Calculated properties

## CaLaPt in P4/mmm
r2SCAN results
calculated density: 6.22 g/cc
E$_{compound}$ − E$_{competing}$ phases: 8 meV per atom
cohesive energy of the solid: 4.78 eV/atom
N(E$_{F}$): 0.69 per eV per atom

## La$_{2}$Rh$_{3}$Sn$_{5}$ in Ibam
r2SCAN+rVV10 results
formation energy E$_{f}$ of the most favorable swap defect between two different elements: 1.83 eV

## La$_{7}$Cu$_{16}$ZnO$_{32}$ in P1
HSE06 results
calculated density: 6.45 g/cc
E$_{compound}$ − E$_{competing}$ phases: 50 meV per atom

## YBiTe$_{3}$ in R3m
QSGW results
theoretical bandgap: 1.50 eV